{"formula": "monoclinic C4SBr4", "sg": "Pc", "xc": "r²SCAN+rVV10 shifted to the HSE06 gap", "onset of direct absorption at 1 per μm [eV]": 4.09, "calculated onset above band gap [eV]": 0.22, "onset of direct absorption at 10 per μm [eV]": 4.42, "direct absorption at 589 nm [per μm]": 0.00, "efficiency of an ideal solar cell 0.5 μm thick by direct absorption [%]": 0.0}
{"formula": "monoclinic Li4CoMnO6", "sg": "C2", "xc": "r²SCAN+U shifted to the HSE06 gap", "onset of direct absorption at 1 per μm [eV]": 3.01, "calculated onset above band gap [eV]": 0.03, "onset of direct absorption at 10 per μm [eV]": 3.48, "direct absorption at 589 nm [per μm]": 0.00, "efficiency of an ideal solar cell 0.5 μm thick by direct absorption [%]": 4.4}
{"formula": "orthorhombic KCaAlF6", "sg": "Imma", "xc": "r²SCAN shifted to the HSE06 gap", "onset of direct absorption at 1 per μm [eV]": 9.53, "calculated onset above band gap [eV]": 0.36, "onset of direct absorption at 10 per μm [eV]": 10.25, "direct absorption at 589 nm [per μm]": 0.00, "efficiency of an ideal solar cell 0.5 μm thick by direct absorption [%]": 0.0}
{"formula": "triclinic Y3BiO7", "sg": "P-1", "xc": "r²SCAN shifted to the HSE06 gap", "onset of direct absorption at 1 per μm [eV]": 3.27, "calculated onset above band gap [eV]": 0.22, "onset of direct absorption at 10 per μm [eV]": 3.64, "direct absorption at 589 nm [per μm]": 0.00, "efficiency of an ideal solar cell 0.5 μm thick by direct absorption [%]": 2.3}
{"formula": "C8H8Cl2N2", "sg": "P21/c", "xc": "r²SCAN+rVV10 shifted to the HSE06 gap", "onset of direct absorption at 1 per μm [eV]": 4.31, "calculated onset above band gap [eV]": 0.03, "onset of direct absorption at 10 per μm [eV]": 4.42, "direct absorption at 589 nm [per μm]": 0.00, "efficiency of an ideal solar cell 0.5 μm thick by direct absorption [%]": 0.0}
{"formula": "monoclinic In(TeO3)Cl", "sg": "P21/c", "xc": "r²SCAN+rVV10 shifted to the HSE06 gap", "onset of direct absorption at 1 per μm [eV]": 4.53, "calculated onset above band gap [eV]": 0.09, "onset of direct absorption at 10 per μm [eV]": 4.94, "direct absorption at 589 nm [per μm]": 0.00, "efficiency of an ideal solar cell 0.5 μm thick by direct absorption [%]": 0.0}
{"formula": "rhombohedral CsMgH3", "sg": "R-3m", "xc": "r²SCAN shifted to the HSE06 gap", "onset of direct absorption at 1 per μm [eV]": 4.44, "calculated onset above band gap [eV]": 0.76, "onset of direct absorption at 10 per μm [eV]": 5.30, "direct absorption at 589 nm [per μm]": 0.00, "efficiency of an ideal solar cell 0.5 μm thick by direct absorption [%]": 0.0}
{"formula": "tetragonal LiTaO3", "sg": "P4mm", "xc": "r²SCAN shifted to the HSE06 gap", "onset of direct absorption at 1 per μm [eV]": 4.93, "calculated onset above band gap [eV]": 1.11, "onset of direct absorption at 10 per μm [eV]": 5.60, "direct absorption at 589 nm [per μm]": 0.00, "efficiency of an ideal solar cell 0.5 μm thick by direct absorption [%]": 0.0}
{"formula": "orthorhombic Sc3TaO7", "sg": "C2221", "xc": "r²SCAN shifted to the HSE06 gap", "onset of direct absorption at 1 per μm [eV]": 5.27, "calculated onset above band gap [eV]": 0.18, "onset of direct absorption at 10 per μm [eV]": 5.65, "direct absorption at 589 nm [per μm]": 0.00, "efficiency of an ideal solar cell 0.5 μm thick by direct absorption [%]": 0.0}
{"formula": "triclinic C26H30N12O8", "sg": "P-1", "xc": "r²SCAN+rVV10 shifted to the HSE06 gap", "onset of direct absorption at 1 per μm [eV]": 3.93, "calculated onset above band gap [eV]": 0.07, "onset of direct absorption at 10 per μm [eV]": 5.01, "direct absorption at 589 nm [per μm]": 0.00, "efficiency of an ideal solar cell 0.5 μm thick by direct absorption [%]": 0.1}
{"formula": "monoclinic Cs2NbF7", "sg": "C2/c", "xc": "r²SCAN shifted to the HSE06 gap", "onset of direct absorption at 1 per μm [eV]": 7.05, "calculated onset above band gap [eV]": 0.32, "onset of direct absorption at 10 per μm [eV]": 7.56, "direct absorption at 589 nm [per μm]": 0.00, "efficiency of an ideal solar cell 0.5 μm thick by direct absorption [%]": 0.0}
{"formula": "trigonal RbCaLaCl6", "sg": "P-31c", "xc": "r²SCAN+rVV10 shifted to the HSE06 gap", "onset of direct absorption at 1 per μm [eV]": 6.82, "calculated onset above band gap [eV]": 0.07, "onset of direct absorption at 10 per μm [eV]": 6.89, "direct absorption at 589 nm [per μm]": 0.00, "efficiency of an ideal solar cell 0.5 μm thick by direct absorption [%]": 0.0}
{"formula": "monoclinic Na2Co3O6", "sg": "C2/m", "xc": "r²SCAN+U shifted to the HSE06 gap", "onset of direct absorption at 1 per μm [eV]": 2.81, "calculated onset above band gap [eV]": 0.02, "onset of direct absorption at 10 per μm [eV]": 3.00, "direct absorption at 589 nm [per μm]": 0.00, "efficiency of an ideal solar cell 0.5 μm thick by direct absorption [%]": 6.9}
{"formula": "monoclinic Ba(VO)2(AsO4)2", "sg": "Cc", "xc": "r²SCAN+U shifted to the HSE06 gap", "onset of direct absorption at 1 per μm [eV]": 3.95, "calculated onset above band gap [eV]": 0.12, "onset of direct absorption at 10 per μm [eV]": 6.00, "direct absorption at 589 nm [per μm]": 0.00, "efficiency of an ideal solar cell 0.5 μm thick by direct absorption [%]": 0.1}
{"formula": "orthorhombic TaAsO4", "sg": "Pnna", "xc": "r²SCAN shifted to the HSE06 gap", "onset of direct absorption at 1 per μm [eV]": 4.63, "calculated onset above band gap [eV]": 0.35, "onset of direct absorption at 10 per μm [eV]": 5.04, "direct absorption at 589 nm [per μm]": 0.00, "efficiency of an ideal solar cell 0.5 μm thick by direct absorption [%]": 0.0}
{"formula": "hexagonal NaSiBO4", "sg": "P63", "xc": "r²SCAN shifted to the HSE06 gap", "onset of direct absorption at 1 per μm [eV]": 8.57, "calculated onset above band gap [eV]": 1.10, "onset of direct absorption at 10 per μm [eV]": 9.13, "direct absorption at 589 nm [per μm]": 0.00, "efficiency of an ideal solar cell 0.5 μm thick by direct absorption [%]": 0.0}
{"formula": "monoclinic Mg2ZnO3", "sg": "Cc", "xc": "r²SCAN shifted to the HSE06 gap", "onset of direct absorption at 1 per μm [eV]": 4.20, "calculated onset above band gap [eV]": 0.05, "onset of direct absorption at 10 per μm [eV]": 4.83, "direct absorption at 589 nm [per μm]": 0.00, "efficiency of an ideal solar cell 0.5 μm thick by direct absorption [%]": 0.0}
{"formula": "Cs2Li2BaBr6", "sg": "C2/m", "xc": "r²SCAN+rVV10 shifted to the HSE06 gap", "onset of direct absorption at 1 per μm [eV]": 5.69, "calculated onset above band gap [eV]": 0.21, "onset of direct absorption at 10 per μm [eV]": 6.43, "direct absorption at 589 nm [per μm]": 0.00, "efficiency of an ideal solar cell 0.5 μm thick by direct absorption [%]": 0.0}
{"formula": "Ca4Ti3SnSi4O20", "sg": "P-1", "xc": "r²SCAN shifted to the HSE06 gap", "onset of direct absorption at 1 per μm [eV]": 5.09, "calculated onset above band gap [eV]": 0.14, "onset of direct absorption at 10 per μm [eV]": 5.27, "direct absorption at 589 nm [per μm]": 0.00, "efficiency of an ideal solar cell 0.5 μm thick by direct absorption [%]": 0.0}
{"formula": "triclinic CeZr7O16", "sg": "P1", "xc": "r²SCAN shifted to the HSE06 gap", "onset of direct absorption at 1 per μm [eV]": 3.99, "calculated onset above band gap [eV]": 0.13, "onset of direct absorption at 10 per μm [eV]": 4.47, "direct absorption at 589 nm [per μm]": 0.00, "efficiency of an ideal solar cell 0.5 μm thick by direct absorption [%]": 0.0}
{"formula": "orthorhombic Eu3FeO6", "sg": "Cmc21", "xc": "r²SCAN+U shifted to the HSE06 gap", "onset of direct absorption at 1 per μm [eV]": 3.32, "calculated onset above band gap [eV]": 0.13, "onset of direct absorption at 10 per μm [eV]": 3.39, "direct absorption at 589 nm [per μm]": 0.00, "efficiency of an ideal solar cell 0.5 μm thick by direct absorption [%]": 2.1}
{"formula": "hexagonal RaGdSi4N7", "sg": "P63mc", "xc": "r²SCAN shifted to the HSE06 gap", "onset of direct absorption at 1 per μm [eV]": 4.81, "calculated onset above band gap [eV]": 0.82, "onset of direct absorption at 10 per μm [eV]": 5.17, "direct absorption at 589 nm [per μm]": 0.00, "efficiency of an ideal solar cell 0.5 μm thick by direct absorption [%]": 0.0}
{"formula": "tetragonal perovskite PbVO3", "xc": "r²SCAN+U shifted to the HSE06 gap", "onset of direct absorption at 1 per μm [eV]": 3.34, "calculated onset above band gap [eV]": 0.15, "onset of direct absorption at 10 per μm [eV]": 3.60, "direct absorption at 589 nm [per μm]": 0.00, "efficiency of an ideal solar cell 0.5 μm thick by direct absorption [%]": 1.8}
{"formula": "rhombohedral Li3LaTe3", "sg": "R-3", "xc": "r²SCAN+rVV10 shifted to the HSE06 gap", "onset of direct absorption at 1 per μm [eV]": 2.96, "calculated onset above band gap [eV]": 0.39, "onset of direct absorption at 10 per μm [eV]": 3.12, "direct absorption at 589 nm [per μm]": 0.00, "efficiency of an ideal solar cell 0.5 μm thick by direct absorption [%]": 4.5}